{"compound": "Ta2NbV2C5", "space_group": "No. 71", "system": "(001) face, film 7.7 angstroms in thickness", "method": "revPBE", "remark": "doubtful: it includes the strain energy of another functional's geometry", "γ_surf [J/m²]": 3.36}
{"compound": "GaAlInScO6", "space_group": "No. 146", "method": "PBEsol", "mean clamped-ion dielectric constant": 4.374, "n∞ (orientational average)": 2.091, "birefringence (ne − no)": -0.042}
{"compound": "PdSr2O3", "space_group": "No. 71", "system": "(001) face, film 19.1 angstroms in thickness", "method": "r2SCAN", "γ_surf [J/m²]": 0.73}
{"compound": "WNbS3Te", "space_group": "No. 156", "method": "LDA", "remark": "doubtful", "mean density of states in a window of roughly ±0.4 eV centred on EF [states/eV per atom]": 0.483}
{"compound": "TiSc2SiO7", "space_group": "No. 8", "method": "LDA", "static εr": 11.8}
{"compound": "monoclinic zirconia", "system": "(001) face, film 10.6 angstroms in thickness", "method": "LDA", "remark": "doubtful: the cells may differ in a second way, such as a distortion that only some of them made, so their differences needn't come from the stated change", "CBM depth below vacuum [eV]": 3.77, "experiment": "ZrO2 (phase not stated): electron affinity = 2.5 eV"}
{"compound": "CoFe2Mo3B3", "space_group": "No. 38", "method": "MACE-MPA-0 (machine-learned potential)", "cell volume per atom [A^3/atom]": 10.2}
{"compound": "Zr3Se2S4", "space_group": "No. 2", "method": "PET-MAD-S 1.6+D3(BJ) (machine-learned potential)", "cell volume per atom [A^3/atom]": 23.7}